We ran a mean-field microkinetic model on optB88-vdW//rev-vdW-DF2 (worse than guessing on published processes) on thermal ALD of Ir on Ir(111) from Ir(EtCp)(cod), then H2 (doses: 10 Pa for 2 s then 100 Pa for 10 s, with 5 s purges, cod: 1,5-cyclooctadiene) (remark: this model missed its lab check; the model has no sink for the precursor's carbon, so any that stays limits growth; self-limited growth, with solid C favoured) and found that its net Ir growth per cycle (300 °C) is 0.36 atoms/nm² and its net Ir growth per cycle (400 °C) is 1.2 atoms/nm².